Calculated properties

Formula; Space group; System; Method; Result
Ge4S3Se; No. 2; -; GW (G₀W₀@HSE06); computed band gap 1.94 eV
Co2MnGe; Pmn21; -; DFT-r2SCAN; atomic volume 12.3 Å^3/atom
LaSiTe3; No. 148; light: lamp, lifetime: 1, gap: HSE06, bands: semilocal; HSE06, with r2SCAN's spin-orbit correction; computed absorber band gap in the cell 1.56 eV
Ge2SSe; No. 26; -; a photovoltaic cell's simulation (drift-diffusion, with HSE06's gap and AMSET on r2SCAN's bands); "solar cell fill factor in sunlight 76 %; open-circuit voltage (VOC) in sunlight 0.77 V"